Simulation summary

| formula | space group | case | theory | remark | result |
|---|---|---|---|---|---|
| Ba2ZnO3 (barium zinc oxide) | #15 | substitutional Fe impurity at the Zn site, site fraction 1/4 | TM | doubtful | computed widest gap near the Fermi level 0.925 eV |
| ε-FeSi | P213 | Na substituting for Fe, 1 in 16 | DFT (r2SCAN) | doubtful: the cells may be in different spin or electronic states, so their differences needn't come from the stated change | change in volume per atom 4.703 % |
| Ti2Pd3In intermetallic | #164 | substitutional Au impurity at the Pd site (next to 1 In, 6 Pd and 7 Ti), site fraction 1/18 | hybrid DFT (HSE06) | - | substitution energy 0.61 eV |
| PdAu2Sn2 intermetallic | #15 | - | DFT (PBEsol) | - | formation energy -0.26 eV per atom |
| CaV2O5 | Pmmn | Nb substituting for V, 25% Nb | B3LYP | not the ground state; doubtful: the moment doesn't fit the electron count, so bands are partly filled on this k-mesh | computed widest gap near the Fermi level 1.473 eV; computed gap between filled and empty levels 0.000 eV; net spin moment of the cell 3.001 μB; largest spin moment on one atom 1.205 μB |
| Pd2NiSn4 | R-3m | (11-20) surface, 10.5 Å film | hybrid DFT (HSE06) | doubtful: it includes the strain energy of another functional's geometry | surface energy 0.93 J/m² |
| K2Y4Cu4Se9 (potassium yttrium copper selenide) | #12 | - | DFT (r2SCAN) | - | lattice constant a 14.24 Å; lattice constant b 4.101 Å; lattice constant c 16.48 Å |
| Ti4AgZn | P4/mmm | - | DFT (PBEsol) | - | elastic constant C33 148.1 GPa; elastic constant C44 95.88 GPa; Poisson's ratio (Hill average) 0.318; longitudinal speed of sound in a polycrystal 5.561 km/s; transverse speed of sound in a polycrystal 2.875 km/s; elastic Debye temperature 379.2 K |
| YScCu intermetallic | #129 | - | PET-OMAD-S (machine-learned potential) | - | volume 21.9 Å³ per atom |
| AuAgIn | I4mm | (100) surface, 10.7 Å film | DFT (PBEsol) | - | density of states within about 0.2 eV of the Fermi level 0.303 states/eV per atom |
| Rh3Pt intermetallic | #139 | (100) slab, 7.6 Å thick | vdW-DF-C09 | doubtful: it includes the strain energy of another functional's geometry | surface energy 3.00 J/m² |
| half-Heusler TiRhSb | #216 | (110) slab, 6.4 Å thick | DFT (r2SCAN) | - | surface energy 1.71 J/m² |
| Sn4Si4CGe7 | #6 | - | hybrid DFT (HSE06) | - | density of states within about 0.4 eV of the Fermi level 0.030 states/eV per atom |
| LaIrIn2 intermetallic | #63 | (001) slab, 8.1 Å thick | hybrid DFT (HSE06) | - | density of states within about 0.2 eV of the Fermi level 0.576 states/eV per atom |
| CdSn4Se5 (cadmium tin selenide) | #87 | - | DFT (r2SCAN) | - | lattice constant a 9.425 Å; lattice constant c 5.994 Å; density 6.126 g/cm³; mean distance to the nearest neighbour 2.878 Å; shortest distance between two atoms 2.849 Å |
| Hf3Pd2NiGaAl2 | #38 | - | r²SCAN+rVV10 | - | formation energy -0.73 eV per atom |